Q: What does ωB97M-V/SMD//B3LYP-D4 give for the second TS for breaking the Si-Si bond of Si(SiH3)(OH)2-SiH3 (model cluster for silicon) by water in water (1 further explicit water, in pure water, associative path; at this point: Si-Si breaks and H transfer)?
A: The Si-Si WBO (bond to leaving group) is 0.26, the IAO atomic charge at the Si centre is 1.43 e and the charge of the departing Si atom in the intrinsic atomic orbital basis is -0.22 e.

Task: estimate the r2SCAN on HSE06 geometries result for the indium-tin pair (In_{Hf}–Sn_{Hf}) in monoclinic hafnium(IV) oxide (space group P21/c) (charge 0, spin 1/2, about C1 symmetry, nucleus: Sn with 7 O at 2.03 to 2.44 Å, part of the defect, 5.22 Å from the atom with the most spin) (remark: a lower, rearranged state exists; the isotropic part lacks core polarization).
Answer: ¹¹⁹Sn isotropic hyperfine parameter 3.53 MHz and axial component b of the tin-119 hyperfine tensor (A∥ = A_iso + 2b) -0.15 MHz

Task: estimate the CCSD(T)//ωB97X-D3(BJ) result for gaseous MnCp(OH) (name: (cyclopentadienyl)(hydroxo)manganese) (remark: not checked against measurements; spin-contaminated).
Answer: EA (vertical) 0.09 eV, AEA 0.26 eV and E(neutral) − E(anion) at the anion's equilibrium geometry 0.58 eV

Q: What does rev-vdW-DF2 give for the reaction N2O* → N2* + O* on Ru(0001) precovered with 0.6 cymene per nm² (1.59 nm² cell, cymene: p-cymene)?
A: The r(N···O) of the scissile bond in the transition structure is 1.47 angstrom, the imaginary frequency of the transition state (magnitude, rigid slab) is 43 cm-1, the Bader charge on the adsorbate in the transition state (net) is -1.28 e and the zero-point energy contribution to the forward activation barrier is -0.01 eV.

Q: What does r2SCAN+rVV10 give for one Y atom on a free-standing 1H-MoTe2 sheet with an isolated Mo vacancy (at its adsorption site)?
A: The q_Bader(Y) is 1.59 e, the Hirshfeld magnetic moment of Y is 0.01 μ_B, the net spin magnetization is 1 μ_B and the minimum Y–Te separation is 2.78 angstrom.

Task: estimate the r2SCAN+rVV10 result for an O atom (in HO4Ru; bonded to Ru, and to 2 Si of the surface) of reacted RuO4 (split into HO3Ru (with H from the slab, on Si) and O (on Si)) on hydrogen-terminated silicon (110) with one hydrogen atom on each outermost silicon atom (0.80 nm⁻² coverage) (remark: other products may be lower).
Answer: length of the O–Ru bond 2.46 angstrom, shortest O(adsorbate)–Si(surface) bond length 1.65 angstrom, longest adsorbate–surface O–Si bond 1.68 angstrom and z coordinate relative to the highest non-hydrogen atom of the slab without adsorbate 0.3 angstrom

Q: What does DFT-r2SCAN give for a substitutional silver impurity at the phosphorus site in hexagonal MoP (molybdenum monophosphide) (space group P-6m2)?
A: The Ag Bader charge is -0.43 e, the local magnetic moment on Ag is 0 μ_B, the Ω_rel is 6.7 Å^3, the nearest Ag–Mo separation is 2.60 angstrom and the nearest Ag–P separation is 3.09 angstrom.

Task: estimate the HSE06 at r2SCAN's lattice result for the carbon-calcium pair (C_{O}–Ca_{Zr}) in monoclinic zirconium(IV) oxide (charge state -1, 3-fold coordinated O site, C1 symmetry).
Answer: C–O bond length at the defect 1.430 angstrom

Task: estimate the DFT-r2SCAN result for one Ar atom captured by the Hf monovacancy in cubic HfN (hafnium(III) nitride) (space group Fm-3m) (Ar with 6 N and 12 Hf neighbors).
Answer: lowest of the three local vibrational mode energies of Ar (host atoms fixed) 37 meV, Ar LVM energy (middle of 3 modes, fixed host) 37 meV and vibrational quantum hν of Ar in a rigid host (stiffest of three modes) 37 meV

Task: estimate the binary-encounter-Bethe (BEB) theory on Hartree-Fock orbitals with an ωB97M-V threshold result for gaseous CoH(CO) (name: carbonylhydridocobalt) (remark: not checked against measurements).
Answer: total electron impact ionisation cross-section at 10 eV 0.105 Å²

Task: estimate the LAK on r2SCAN geometries result for a Ga atom (bonded to 4 O; 3.50 Å from the defect) at an O vacancy (charge +2; the missing O was bonded to 2 Ga and 1 Zn; nearest metals Zn at 2.0 Å, Ga at 2.2 Å, Ga at 2.9 Å, Zn at 3.3 Å and Ga at 3.5 Å) in amorphous Ga-Zn oxide (Ga:Zn = 1:1) (remark: such values missed their lab check; a learned potential made the glass).
Answer: ⁷¹Ga quadrupole coupling constant (C_Q) 18.3 MHz

Q: What does DFT-r2SCAN give for a Ga atom (bonded to 5 O; to 4 O without the defect; 2.52 Å from the defect) at interstitial H (charge -1; as a hydroxyl; nearest metals Ga at 2.3 Å, Ga at 2.5 Å, Ga at 2.5 Å, Ga at 2.6 Å and Ga at 2.7 Å) in amorphous In-Ga-Zn oxide (In:Ga:Zn = 1:4:1) (remark: such values missed their lab check; a learned potential made the glass; it may ionize in a larger cell; metals trap two of the electrons, and in HSE06 such forms are almost never as stable as charge +1)?
A: The ⁷¹Ga quadrupole coupling constant (C_Q) is 17.4 MHz and the quadrupole asymmetry parameter η is 0.72.

Task: estimate the LAK ΔSCF on r2SCAN geometries result for a Zn atom (neighbours O at 1.89, 2.02, 2.03 and 2.05 Å; nearest metal In at 2.77 Å; 1.33 Å from the defect) at an O vacancy (charge +2; the missing O was bonded to 3 In and 1 Zn; nearest metals Zn at 1.3 Å, In at 2.3 Å, In at 2.4 Å, In at 2.9 Å and Zn at 3.2 Å) in non-crystalline In-Zn oxide of metal composition In:Zn = 5:1 (remark: not checked against measurements; a learned potential made the glass; includes a lasting rearrangement of the glass; without the cell's charged background, about 0.2 eV higher per unit of positive charge).
Answer: Zn 2p XPS binding energy shift vs. the mean over Zn atoms in the defect-free film 0.71 eV

Q: What does binary-encounter-Bethe (BEB) theory on G0W0 levels//ωB97X-D3(BJ) give for gaseous MoO2Cl2(thf) (name: dichlorodioxo(tetrahydrofuran)molybdenum) (remark: not checked against measurements)?
A: The peak electron-impact total ionization cross section (TICS) is 26.1 Å² and the electron energy at the ionization cross section maximum is 80 eV.

Q: What does binary-encounter-Bethe (BEB) theory on G0W0 levels//ωB97X-D3(BJ) give for gaseous TeF5 (name: tellurium pentafluoride) (remark: not checked against measurements)?
A: The electron energy at the ionization cross section maximum is 113 eV.

Task: estimate the ωB97M-V/C-PCM//B3LYP-D4 result for the aqueous oxidation of the Ge-Si bond of Ge(OH)2-Si on an edge of a ten-atom cage cut from silicon and capped with H, as on a (100) face, with Si elsewhere (a cluster model of SiGe) by HO2⁻ (stepwise oxidative pathway, 1 M etchant, 3 added explicit waters) (remark: this method missed its lab check).
Answer: reactant-complex free energy at 25 °C, referenced to the free reactants -4.4 kJ mol⁻¹, ΔG‡(TS1) vs. separated reactants (Si–O formation, 25 °C) 19.1 kJ mol⁻¹, Gibbs energy of the uncleaved intermediate referenced to infinitely separated reactants at 25 °C -21.5 kJ mol⁻¹, Gibbs energy of the second transition state relative to the separated reactants (Ge-O forms, Ge-Si breaks and O-O breaks, 25 °C) 2.3 kJ/mol and Gibbs free energy of the product complex relative to the separated reactants at 25 °C -435.2 kJ mol⁻¹

Task: estimate the HSE06 on r2SCAN geometries result for an O atom (bonded to 1 Ga and 3 Zn; 2.98 Å from the defect) at interstitial H (charge +1; as a hydroxyl; nearest metals Ga at 2.4 Å, Zn at 2.5 Å, Ga at 2.8 Å, Zn at 2.9 Å and Ga at 3.1 Å) in amorphous oxide with a metal composition of In:Ga:Zn = 3:2:1 (remark: such values missed their lab check; a learned potential made the glass).
Answer: ¹⁷O QCC (C_Q) -2.15 MHz

Task: estimate the DFT-r2SCAN result for P21/c Hf0.5Zr0.5O2 co-doped with 3.12% Al and 3.12% Gd on the cation sublattice, charge-compensated by vacancies on 1.56% of O sites (0 GPa, Hf15Zr15AlGdO63 quasirandom supercell, single configuration).
Answer: average clamped static dielectric constant 18.9, minimum principal value of the static relative permittivity tensor at fixed strain 16.1, median principal value of the static relative permittivity tensor, constant strain 19.9 and largest principal static dielectric constant at fixed strain 20.7

Task: estimate the rev-vdW-DF2 on r2SCAN+rVV10 geometries result for the reaction Ge-Ge + NH3 → Ge-NH2 + H-Ge of one molecule with one Ge-Ge bond in glassy GeSe (at one typical 2.6 Å bond, attacked Ge bonded to 3 Se and 1 Ge, leaving Ge bonded to 2 Se and 1 Ge at 94° and 103° to the bond) (remark: not checked against measurements; a learned potential made the glass; other bonds change too).
Answer: relative energy ΔE of the reactant complex (free gas + empty glass = 0) 0.37 eV

Q: What does RPBE at r2SCAN's lattice give for the nitrogen-sodium pair (N_{O}–Na_{Zn}) in B4 zinc monoxide (charge +4, C1 symmetry, local vibrational mode: the 2nd highest of 5 found about its light atoms, mainly a stretch of O-N) (remark: its lab check passed, but had no case like this; further local modes may be missing)?
A: The harmonic vibrational frequency is 1206 cm-1.

Q: What does r2SCAN+rVV10 give for polar orthorhombic (Pca21) ZrO2 with Ho on 12.5% of the cation sites and compensating vacancies on 3.12% of the O sites (stress-free, one quasi-random Zr28Ho4O62 cell, uniform polarization reversal through the tetragonal structure) (remark: not checked against measurements; a more distorted form of the stress-free polar phase is lower; the reversed state isn't stable)?
A: The barrier toward the tetragonal phase is 5.7 meV per formula unit.

Q: What does HSE06 on r2SCAN geometries give for an In atom (bonded to 6 O; 2.66 Å from the defect) at an O vacancy (charge 0; the missing O was bonded to 2 In and 2 Ga; nearest metals Ga at 1.5 Å, Ga at 1.7 Å, In at 2.5 Å, In at 2.7 Å and In at 3.6 Å) in amorphous In-Ga oxide (In:Ga = 3:1) (remark: such values missed their lab check, which had only other elements; a learned potential made the glass)?
A: The quadrupole coupling constant C_Q of ¹¹⁵In is 264 MHz.

Q: What does DFT-r2SCAN give for the R3m phase of InGaZnO4 with tungsten impurities occupying 4% of the zinc lattice sites (4.9×10²⁰ per cm³) (layer-ordered structure (Ga and Zn on separate layers), neutral dopants in a periodic supercell, pristine r2SCAN lattice constants, 3m site symmetry) (remark: not checked against measurements)?
A: The mean nearest-neighbour distance of tungsten is 2.002 angstrom, the minimum nearest-neighbour distance of W is 1.934 angstrom, the maximum W–ligand bond length is 2.190 angstrom, the W off-centering distance is 0.13 angstrom, the supercell magnetic moment per dopant atom is 2.02 μ_B and the average nearest-neighbor distance of the replaced atom in the undoped crystal is 1.987 angstrom.

Q: What does DFT-r2SCAN give for one Cl atom captured by the Si monovacancy in tetragonal WSi2 (tungsten silicide) (space group I4/mmm) (Cl with 5 W and 5 Si neighbors)?
A: The nearest Cl–W separation is 2.40 angstrom, the nearest Cl–Si separation is 2.63 angstrom and the d(Cl–V_Si) with the vacancy at the nearest ideal Si site is 0.23 angstrom.

Task: estimate the DFT-r2SCAN result for Co segregated to the coincidence interface between Mo(110) and Si-terminated 3C-SiC(111) (Γ = 1/0.84 atoms/nm², 6:5 interface supercell, twisted by 19.5°, SiC lattice strained 2.3% and 0.2%) (remark: not checked against measurements; an idealized interface, with no sites tried inside the SiC).
Answer: solute binding energy at the most stable site relative to a substitutional site in bulk Mo, negative if bound -0.39 eV

Task: estimate the G₀W₀@r2SCAN + r2SCAN relaxation energies result for interstitial B in InAlP2 (space group P-4m2) (remark: a lower state may be missing; not converged with the cell's size; not checked against measurements).
Answer: ε(+/3+) − E_v 0.52 eV, ε(0/+) − E_v 1.64 eV and ε(−/0) − E_v 1.85 eV

Task: estimate the HISS + one-dimensional multiphonon theory with HSE06 coupling result for a substitutional titanium impurity at the lanthanum site in hexagonal lanthanum sesquioxide (net spin moment: 0 μB for charge +1, 1 μB for charge 0) (remark: such values missed their lab check badly, and real capture can be far faster).
Answer: electron capture cross section by direct multiphonon emission at 300 K for the defect in charge state +1 1.9e-14 cm²

Q: What does optB88-vdW//rev-vdW-DF2 give for the elementary step SiH2I2* → SiH2I* + I* on tetragonal MoSi2(112) (Si termination) with CO pre-adsorbed at 9.7 per nm² (simulation cell of 1.24 nm² in the surface plane) (remark: the same calculation in rev-vdW-DF2 missed its lab check on clean surfaces' barriers; the layer has a lower arrangement that the search missed; the barrier may be too high, as the path starts above the reactants' lowest state; the surface itself rearranges; counts from the reactant's rearranged layer; the top may be too high, as its layer is in a higher form than the reactant's; may include a further rebuilding of the surface)?
A: The TS energy vs. gas-phase reactant is 1.22 eV.

Task: estimate the HSE06-D3(BJ) on r2SCAN+rVV10 geometries result for a bilayer of GaSe-type Ga2SSe (Se-Ga-Ga-S from the bottom) on GaSe midway between AbbA BaaB and AbbA CbbC stacking (bottom-up stacking notation, uppercase anions, strained into a commensurate 1×1 cell) (remark: not checked against measurements).
Answer: electrostatic potential of the top vacuum region relative to the bottom one -215.5 mV

Task: estimate the r2SCAN+rVV10 result for a gain peak (mostly the symmetric C-H stretch of CH3 bonded to N) in the infrared difference spectrum (after less before, reacting groups only, field normal to the surface, 20 cm-1 line width) of the step O-H* + Hf(NMe2)4 → O-Hf(NMe2)3* + HNMe2 on MgO(111) bearing 13.1 bridging OH per nm² (lateral cell size 0.9 nm²) (remark: not checked against measurements; the product may have lower forms).
Answer: IR intensity gain per cell, expressed as a single line of equal peak height 44 km/mol

Q: What does optB88-vdW//rev-vdW-DF2 give for the reaction Ta(N(CH3)2)5* + H* → Ta(N(CH3)2)4* + HN(CH3)2* on N-terminated ε-TaN(10-11) (remark: the same calculation in rev-vdW-DF2 missed its lab check; the barrier may be far too high, as the path may not begin at the reactant's lowest pose; only an estimate, as no saddle converged)?
A: The activation barrier from reactants adsorbed at infinite separation is 1.74 eV.

Q: What does r2SCAN ΔSCF on r2SCAN+rVV10 geometries give for a surface O atom (bonded to H and 3 Y; donating an H bond to O; 0.6 Å below the adsorbate-free surface's top heavy atom) beside reacted EtOH (split into C2H5O (on Y) and H (on O)) on hydroxylated (111)-oriented slab of bixbyite Y2O3 with 3.1 bridged OH groups per nm² (0.52 nm⁻² coverage) (remark: its lab check passed, but had no case like this; other products may be lower)?
A: The O 1s core-level binding energy (CLBE, from the surface's pre-adsorption vacuum level, aligned to one measured peak) is 535.24 eV, the ΔE_B(O 1s) relative to the substrate line is 2.35 eV, the O 1s CLS in the initial-state approximation, relative to the substrate peak is 1.15 eV and the O 1s core-level shift from the substrate line (final-state part only) is 1.20 eV.